Calculated properties

CuLu₂PS₂ [C2]
functional: DFT-r2SCAN
net moment: 0.00 μB/atom